Computed values

When EtOH adsorbed on bare zinc-blende ZnS(110) (coverage 0.82 per nm², intact) is calculated with r2SCAN+rVV10, the surface distortion energy is 0.18 eV, the E(adsorbate in adsorbed geometry) − E(relaxed free adsorbate) is 0.03 eV, the interaction energy between the distorted adsorbate and distorted surface is -1.30 eV and the adsorption energy contribution from nonlocal vdW correlation is -0.21 eV.
When MeOH adsorbed on Ge(111), with one H on each top Ge atom (coverage 0.80 per nm², intact) is calculated with r2SCAN+rVV10, the surface distortion energy is 0.01 eV, the E(adsorbate in adsorbed geometry) − E(relaxed free adsorbate) is 0.00 eV, the interaction energy between the distorted adsorbate and distorted surface is -0.22 eV, the adsorption energy contribution from nonlocal vdW correlation is -0.13 eV, the change in zero-point energy upon adsorption is 0.02 eV and the highest harmonic vibrational frequency of the adsorbate is 3772 1/cm.